r2SCAN+rVV10 gives the Ruddlesden-Popper phase Sr<sub>5</sub>Ti<sub>4</sub>O<sub>13</sub> with 2 Pb substituted for Sr in a cell of 2 formula units (lowest-energy arrangement identified, zero stress, space group P-1) (remark: not checked against measurements) a share of O in the valence band edge of 0.68, a share of Pb in the valence band edge of 0.28 and a share of Ti in the conduction band edge of 0.93.
r2SCAN+rVV10 gives a rutile cell of 16 TiO<sub>2</sub> formula units with substitution of 1 V for Ti and 1 N for O (most stable configuration found, cell and ions fully relaxed, Cm symmetry) (remark: not checked against measurements) a share of O in the valence band edge of 0.86, a share of N in the valence band edge of 0.06, a share of V in the conduction band edge of 0.48, a share of Ti in the conduction band edge of 0.44 and a share of O in the conduction band edge of 0.07.
r2SCAN+rVV10 gives perovskite-type BaTiO<sub>3</sub> in which cadmium replaces 1 of the barium atoms in 8 formula units (stress-free, space group Cm) (remark: not checked against measurements; functionals give different space groups) a share of O in the valence band edge of 0.99 and a share of Ti in the conduction band edge of 0.96.
r2SCAN+rVV10 gives perovskite BaZrO<sub>3</sub> with 1 La and 1 Na both substituting for Ba per 8 formula units (lowest-energy arrangement identified, zero stress, space group P-4m2) (remark: not checked against measurements) a share of O in the valence band edge of 0.97, a share of Zr in the conduction band edge of 0.85, a share of O in the conduction band edge of 0.07 and a share of Ba in the conduction band edge of 0.05.
r2SCAN+rVV10 gives rutile TiO2 with 2 Y for Ti and 1 Mo for Ti in 16 formula units (lowest arrangement found, stress-free, space group P1) (remark: not checked against measurements; the rutile cell is partly reconstructed; the rutile cell can't hold a distortion that may lower it) a share of O in the valence band edge of 0.98, a share of Mo in the conduction band edge of 0.43, a share of Ti in the conduction band edge of 0.38 and a share of O in the conduction band edge of 0.18.
r2SCAN+rVV10 gives a CaTiO<sub>3</sub>/CaHfO<sub>3</sub> superlattice (perovskite structure, (111) orientation) (layers alternately 3 and 1 cation planes thick, unstressed cell, SG P21/c) (remark: not checked against measurements) a share of O in the valence band edge of 0.95, a share of Ti in the conduction band edge of 0.88, a share of O in the conduction band edge of 0.06 and a share of Hf in the conduction band edge of 0.05.
r2SCAN+rVV10 gives perovskite CaTiO<sub>3</sub> with 4 Ca replaced by Sr and 4 Ti by Hf in a supercell of 8 formula units (stress-free P1 structure, one SQS configuration) (remark: not checked against measurements) a share of O in the valence band edge of 0.97, a share of Ti in the conduction band edge of 0.84, a share of Hf in the conduction band edge of 0.07 and a share of O in the conduction band edge of 0.06.
r2SCAN+rVV10 predicts that the Ruddlesden-Popper phase Sr<sub>5</sub>Ti<sub>4</sub>O<sub>13</sub> with 1 Ca substituted for Sr in a cell of 2 formula units (stress-free P1 structure) (remark: not checked against measurements) has a share of O in the valence band edge of 0.98 and a share of Ti in the conduction band edge of 0.95.
r2SCAN+rVV10 gives the RP-type layered perovskite Ba<sub>4</sub>Hf<sub>3</sub>O<sub>10</sub> ((001) film, -2% equibiaxial in-plane strain, Cmce phase) (remark: not checked against measurements) a share of O in the valence band edge of 0.98, a share of Ba in the conduction band edge of 0.84 and a share of O in the conduction band edge of 0.16.
r2SCAN+rVV10 gives a (110) superlattice of perovskite SrTiO3 and CaTiO3 (3 and 1 cation planes in turn, stress-free, space group Pnc2) (remark: not checked against measurements) a share of O in the valence band edge of 0.97 and a share of Ti in the conduction band edge of 0.94.
r2SCAN+rVV10 predicts that perovskite BaTiO<sub>3</sub> with 2 Ba replaced by La and 2 Ti by Sc in a supercell of 8 formula units (Cm (No. 8), one SQS, σ<sub>ij</sub> = 0) (remark: not checked against measurements) has a share of O in the valence band edge of 0.98, a share of Ti in the conduction band edge of 0.87 and a share of O in the conduction band edge of 0.10.
r2SCAN+rVV10 predicts that Ba-alloyed rock-salt SrO containing 4 Ba in place of Sr per 16 formula units (stress-free P1 structure, one SQS configuration) (remark: not checked against measurements) has a share of O in the valence band edge of 0.85, a share of Ba in the valence band edge of 0.13, a share of Sr in the conduction band edge of 0.74 and a share of Ba in the conduction band edge of 0.24.
r2SCAN+rVV10 predicts that an anatase cell of 24 TiO<sub>2</sub> units in which gallium replaces 2 of the titanium atoms and 1 oxygen atom is missing (most stable configuration found, stress-free, Pm symmetry) (remark: not checked against measurements) has a share of O in the valence band edge of 0.97 and a share of Ti in the conduction band edge of 0.97.
r2SCAN+rVV10 gives a BaTiO<sub>3</sub>/BaZrO<sub>3</sub> superlattice (perovskite structure, (111) orientation) (3 and 1 cation planes in turn, stress-free, space group Cm) (remark: not checked against measurements; functionals give different space groups) a share of O in the valence band edge of 0.99, a share of Ti in the conduction band edge of 0.85, a share of Zr in the conduction band edge of 0.07 and a share of O in the conduction band edge of 0.05.